Simulation summary

C10H4Cl2N4Se4 (P21/c); PET-OMat-S+D3(BJ) (machine-learned potential) (remark: doubtful: it relaxed to a cell whose proportions differ from the given one's by over 8%); lowest optical phonon frequency at Γ (imaginary shown as negative): 16.78 cm-1
In₂SnGeGa₂S₆ (Amm2); PET-OMat-S (machine-learned potential); lowest optical phonon frequency at Γ (imaginary shown as negative): -114.3 cm-1
Ga₄AlInN₆ (Cmmm), [001] axis strained uniaxially by +0.8%; HSE; lowest optical phonon frequency at Γ (imaginary shown as negative): 81.67 cm-1
Co₄Ni₂Pd₃ (Immm); MACE-MPA-0 (machine-learned potential); lowest optical phonon frequency at Γ (imaginary shown as negative): 113.0 cm-1
TaCoSi (F-43m); PET-OMat-S (machine-learned potential); lowest optical phonon frequency at Γ (imaginary shown as negative): 254.3 cm-1
Al5PtPd2 (I4/mmm); PET-OMat-S (machine-learned potential); lowest optical phonon frequency at Γ (imaginary shown as negative): 45.99 cm-1
Hf₂ZrGeS₈ (Cmmm); SevenNet-l3i5 (machine-learned potential); lowest optical phonon frequency at Γ (imaginary shown as negative): 21.22 cm-1
Hf5Sb4 (I4/m); MACE-MPA-0 (machine-learned potential); lowest optical phonon frequency at Γ (imaginary shown as negative): 52.38 cm-1
LiIrS₂ (P3̄m1); r²SCAN+D3(BJ); lowest optical phonon frequency at Γ (imaginary shown as negative): 181.1 cm-1; direction-averaged optical dielectric constant: 10.28; orientationally averaged refractive index in the long-wavelength limit: 3.207
CsHgScCl6 (P312); PET-OMat-S (machine-learned potential); lowest optical phonon frequency at Γ (imaginary shown as negative): 33.42 cm-1
nickeline (NiAs) (P6₃/mmc), under biaxial strain of +1.5% in the (101̄0) plane; r²SCAN; lowest optical phonon frequency at Γ (imaginary shown as negative): 111.1 cm-1
LaAg7O12 (Im-3); MACE-MPA-0 (machine-learned potential); lowest optical phonon frequency at Γ (imaginary shown as negative): 75.64 cm-1
Al₆MoO₁₂ (R3̄); PBEsol0; lowest optical phonon frequency at Γ (imaginary shown as negative): 199.5 cm-1
Co₂Pt₂NiAl (C2/m); PET-OMat-S (machine-learned potential); lowest optical phonon frequency at Γ (imaginary shown as negative): 101.2 cm-1
TaPd6Ni2 (C2/m); MACE-MPA-0 (machine-learned potential); lowest optical phonon frequency at Γ (imaginary shown as negative): 70.26 cm-1
Ta2PdSb3 (P-4m2); PET-OMat-S (machine-learned potential); lowest optical phonon frequency at Γ (imaginary shown as negative): 79.21 cm-1